First-principles data

Q: What does r2SCAN+rVV10 give for CsTlCeBr6 (P-31c)?
A: The shortest Ce–Br distance is 2.79 Å, the shortest Tl–Br distance is 3.26 Å and the shortest Cs–Br distance is 3.55 Å.